orthorhombic N4Pr2Pu (Pbam) / r²SCAN / total magnetic moment μ_tot excluding 4f electrons 0.00 μB per formula unit